At the an estimate of the branch point (r2SCAN+rVV10) level, TeO3 (P-31c) shows a branch-point energy relative to the valence band maximum of 3.03 eV.